- BaMnGe$_2$O$_7$ (Cmcm, #63): PBE+U average volume per atom 15.0 Å3/atom